First-principles data

Calculations on tetragonal Al5NiMo2 (P4/mmm) with vdW-DF3-opt2 yield an electronic DOS in a window of about ±0.4 eV centered on the Fermi energy of 0.661 states/eV per atom.

With optB86b-vdW, we obtain for α-cristobalite GeO2(101) surface (P4_12_12) (slab thickness = 12.3 Å) an ionization potential (IP) of 8.53 eV.

Calculations on the (010) surface of Cs2Al2P2S (C2/m) (4.0 Å film) with WC (remark: doubtful: it includes the strain energy of another functional's geometry) yield a surface energy σ of 0.42 J/m^2.

Calculations on a neutral P vacancy (site 4 of 4) in In7GaP8 (Fmm2) (32-atom cell, from the pure elements) with hybrid DFT (HSE06) yield a ΔEf of 3.00 eV.

Calculations on N substituting for O (site 5 of 5) in Zn2In2O5 (R3m) (1 in 20) with DFT (r2SCAN) yield a unit-cell parameter a of 3.440 Å, a c lattice constant of 34.07 Å, an average distance from the impurity site to its closest neighbour of 2.022 Å and a ΔV_atom/V_atom of 0.285 %.

With HISS, we obtain for tetragonal AlZnCuNi(110) surface (P4mm) (slab thickness = 6.1 Å) a calculated energy band gap of 0.00 eV.

Calculations on Ta substituting for Pt in CoPt3 (Pm-3m) (1 in 24) with r²SCAN+rVV10 yield an electronic DOS in a window of about ±0.4 eV centered on the Fermi energy of 0.740 states/eV per atom, a DOS spin polarization near EF of -26.06 % and a largest atomic spin magnetic moment of 2.271 μ_B.

Calculations on cubic CoCaLiH6(110) surface (F-43m) (slab thickness = 4.7 Å) with hybrid DFT (HSE06) yield a surface energy σ of 0.53 J/m^2.

With OFR2, we obtain for the V(Pt) (q = 0) defect in monoclinic Ga2Pt2YSr (C2/m) (relative to the pure elements, supercell of 24 atoms) (remark: doubtful: it includes the strain energy of another functional's geometry) a ΔEf of 2.62 eV.

With DFT-LDA, we obtain for tetragonal Al4RuSc5 (P4/mmm) (remark: doubtful: it includes the strain energy of another functional's geometry) a formation energy per atom of -0.54 eV per atom.

With AM05, we obtain for the V(H) (q = 0) defect (site 3 of 3) in tetragonal CaKRbH4 (I4mm) (calculated in a cell of 35 atoms) (remark: doubtful: a missing or small moment may come from starting with too little spin, or none) a total magnetic moment per cell of 0.000 μ_B and a largest atomic spin magnetic moment of 0.000 μ_B.

With hybrid DFT (HSE06), we obtain for Ta2RuN3 (P-62m) (remark: doubtful: it includes the strain energy of another functional's geometry) a formation energy per atom of -0.80 eV per atom.

With MACE-MPA-0 (machine-learned potential), we obtain for triclinic Sb12P2Se14Te7 (P1) (middle pair) (remark: doubtful: it includes the strain energy of another functional's geometry) a pair association energy (negative favors association) of -0.055 eV.

With hybrid DFT (HSE06), we obtain for the V(S) (q = 0) defect (site 6 of 6) in monoclinic In2Li2SiS6 (Cc) (relative to the pure elements, supercell of 44 atoms) a ΔEf of 2.41 eV.

With r²SCAN+SOC, we obtain for a neutral Pt vacancy (site 1 of 5) in La2Pt8P (Cm) (33-atom cell) an electronic DOS in a window of about ±0.4 eV centered on the Fermi energy of 0.448 states/eV per atom.

With HSE12, we obtain for a neutral Sn-on-Ni antisite (next to 10 Ni and 2 Sn) in Ni5Sn (R32) (24-atom cell) (remark: doubtful: the cells may be in different spin or electronic states, so their differences needn't come from the stated change) an electronic DOS in a window of about ±0.4 eV centered on the Fermi energy of 0.225 states/eV per atom, a DOS spin polarization near EF of -2.71 %, a total magnetic moment per cell of 12.16 μ_B and a largest atomic spin magnetic moment of 0.912 μ_B.